Computed values

Within PET-OMat-S (machine-learned potential), CaSbY in No. 129 is found to have a bulk modulus of 44 GPa.

Within PBEsol, Ru₂TiY in No. 123 is found to have a lowest optical phonon at the zone centre (negative if imaginary) of 116.2 cm⁻¹, a resistivity from phonons at 300 K (in the basal plane) of 5.677 μΩ cm, a resistivity from phonons at 300 K (along c) of 6.547 μΩ cm, an electron-phonon coupling constant λ of 0.164 and an electrons' mean free path at 300 K of 20.06 nm.